{"formula": "KGeSb", "sg": "P63mc", "xc": "r²SCAN", "hole mass (harmonic mean over directions) [m_e]": 0.288, "shear modulus (Hill average) [GPa]": 18.70, "Young's modulus (Hill average) [GPa]": 46.13, "elastic constant C11 [GPa]": 61.62, "elastic constant C12 [GPa]": 17.64, "elastic constant C13 [GPa]": 14.71}
{"formula": "moly disulfide", "case": "ultrathin sheet, 180°-twisted bilayer with S in the hollow position", "xc": "PET-MAD-S 1.6+D3(BJ) (machine-learned potential)", "binding energy of the two layers [J/m²]": 0.441}